Computed values

Within r2SCAN+D3(BJ), a sheet of 4H-PbI2 (P63mc) (4 layers) is found to have a ⟨dNN⟩ of 3.242 Å, a geometric thickness (center to center of the outermost atoms) of 24.91 Å and an avg. interlayer spacing of 7.055 Å.
Within optPBE-vdW, ZrNbMn2 (P4/mmm) is found to have a net magnetic moment μ of 0.07 Bohr magnetons per atom.